Computed values

compound & symmetry & system & method & remark & result \\
\hline
AgPb2Br5 & #15 & holes in the valence band & HSE06 + SOC & - & Seebeck coefficient at 300 K and a carrier concentration of 1e+18 cm⁻³ 550 μV K⁻¹; Seebeck coefficient at 300 K and a carrier concentration of 1e+19 cm⁻³ 352 μV K⁻¹; Seebeck coefficient at 300 K and a carrier concentration of 1e+20 cm⁻³ 158 μV K⁻¹; Seebeck coefficient at 300 K and a carrier concentration of 1e+21 cm⁻³ 28 μV K⁻¹ \\
KBiP2S6 & #4 & negative charge carriers (e⁻) & HSE06 + SOC & - & Seebeck coefficient at 300 K and a carrier concentration of 1e+18 cm⁻³ -645 μV K⁻¹; Seebeck coefficient at 300 K and a carrier concentration of 1e+19 cm⁻³ -447 μV K⁻¹; Seebeck coefficient at 300 K and a carrier concentration of 1e+20 cm⁻³ -250 μV K⁻¹; Seebeck coefficient at 300 K and a carrier concentration of 1e+21 cm⁻³ -61 μV K⁻¹ \\
BiIn2GaS6 & #11 & holes in the valence band & r2SCAN + SOC & - & Seebeck coefficient at 300 K and a carrier concentration of 1e+18 cm⁻³ 666 μV K⁻¹; Seebeck coefficient at 300 K and a carrier concentration of 1e+19 cm⁻³ 468 μV K⁻¹; Seebeck coefficient at 300 K and a carrier concentration of 1e+20 cm⁻³ 272 μV K⁻¹; Seebeck coefficient at 300 K and a carrier concentration of 1e+21 cm⁻³ 85 μV K⁻¹ \\
SrZrSiO5 & #15 & negative charge carriers (e⁻) & r2SCAN + SOC & - & Seebeck coefficient at 300 K and a carrier concentration of 1e+18 cm⁻³ -539 μV K⁻¹; Seebeck coefficient at 300 K and a carrier concentration of 1e+19 cm⁻³ -343 μV K⁻¹; Seebeck coefficient at 300 K and a carrier concentration of 1e+20 cm⁻³ -164 μV K⁻¹; Seebeck coefficient at 300 K and a carrier concentration of 1e+21 cm⁻³ -63 μV K⁻¹ \\
Ba4Bi3SbO12 & #12 & negative charge carriers (e⁻) & HSE06 + SOC & - & Seebeck coefficient at 300 K and a carrier concentration of 1e+18 cm⁻³ -403 μV K⁻¹; Seebeck coefficient at 300 K and a carrier concentration of 1e+19 cm⁻³ -219 μV K⁻¹; Seebeck coefficient at 300 K and a carrier concentration of 1e+20 cm⁻³ -109 μV K⁻¹; Seebeck coefficient at 300 K and a carrier concentration of 1e+21 cm⁻³ -34 μV K⁻¹ \\
SrAgScS3 & #11 & holes in the valence band & HSE06 + SOC & - & Seebeck coefficient at 300 K and a carrier concentration of 1e+18 cm⁻³ 511 μV K⁻¹; Seebeck coefficient at 300 K and a carrier concentration of 1e+19 cm⁻³ 316 μV K⁻¹; Seebeck coefficient at 300 K and a carrier concentration of 1e+20 cm⁻³ 142 μV K⁻¹; Seebeck coefficient at 300 K and a carrier concentration of 1e+21 cm⁻³ 26 μV K⁻¹ \\
Ag2MgGeO4 & #82 & negative charge carriers (e⁻) & HSE06 + SOC & - & Seebeck coefficient at 300 K and a carrier concentration of 1e+18 cm⁻³ -354 μV K⁻¹; Seebeck coefficient at 300 K and a carrier concentration of 1e+19 cm⁻³ -169 μV K⁻¹; Seebeck coefficient at 300 K and a carrier concentration of 1e+20 cm⁻³ -48 μV K⁻¹ \\
Nb5Ga13 & #65 & holes in the valence band & HSE06 + SOC & - & Seebeck coefficient at 300 K and a carrier concentration of 1e+18 cm⁻³ 9 μV K⁻¹; Seebeck coefficient at 300 K and a carrier concentration of 1e+19 cm⁻³ 9 μV K⁻¹; Seebeck coefficient at 300 K and a carrier concentration of 1e+20 cm⁻³ 9 μV K⁻¹; Seebeck coefficient at 300 K and a carrier concentration of 1e+21 cm⁻³ 9 μV K⁻¹ \\
Sr3Ca2Si2N6 & C2/c & holes & r2SCAN + SOC & - & Seebeck coefficient at 300 K and a carrier concentration of 1e+18 cm⁻³ 562 μV K⁻¹; Seebeck coefficient at 300 K and a carrier concentration of 1e+19 cm⁻³ 365 μV K⁻¹; Seebeck coefficient at 300 K and a carrier concentration of 1e+20 cm⁻³ 178 μV K⁻¹; Seebeck coefficient at 300 K and a carrier concentration of 1e+21 cm⁻³ 62 μV K⁻¹ \\
Au2AsP2 & #12 & negative charge carriers (e⁻) & HSE06 + SOC & - & Seebeck coefficient at 300 K and a carrier concentration of 1e+18 cm⁻³ -57 μV K⁻¹; Seebeck coefficient at 300 K and a carrier concentration of 1e+19 cm⁻³ -91 μV K⁻¹; Seebeck coefficient at 300 K and a carrier concentration of 1e+20 cm⁻³ -29 μV K⁻¹ \\
Mg2SeS & #122 & negative charge carriers (e⁻) & r2SCAN + SOC & - & Seebeck coefficient at 300 K and a carrier concentration of 1e+18 cm⁻³ -313 μV K⁻¹; Seebeck coefficient at 300 K and a carrier concentration of 1e+19 cm⁻³ -136 μV K⁻¹; Seebeck coefficient at 300 K and a carrier concentration of 1e+20 cm⁻³ -39 μV K⁻¹ \\
C18H12N6O4Zn & #5 & negative charge carriers (e⁻) & r2SCAN + SOC & The electrons are so heavy that they may hop rather than move in bands, which the calculation assumes & Seebeck coefficient at 300 K and a carrier concentration of 1e+18 cm⁻³ -703 μV K⁻¹; Seebeck coefficient at 300 K and a carrier concentration of 1e+19 cm⁻³ -505 μV K⁻¹; Seebeck coefficient at 300 K and a carrier concentration of 1e+20 cm⁻³ -306 μV K⁻¹; Seebeck coefficient at 300 K and a carrier concentration of 1e+21 cm⁻³ -104 μV K⁻¹ \\